ωB97X-D3(BJ) predicts that the gas-phase protolysis Cu(dmap)2 + HN(CH3)2 → Cu(N(CH3)2)(dmap) + Hdmap (Hdmap: 1-dimethylamino-2-propanol, dmap: 1-dimethylamino-2-propoxide) has a d(Cu–N) of the new bond in the first product of 1.81 Å, a MBO(Cu–N) for the new bond in the first product of 1.04, a Hirshfeld charge q(Cu) in the first product of 0.49 e, a H-O distance (new bond, second product) of 0.97 Å and a MBO(H–O) for the new bond in the second product of 0.96.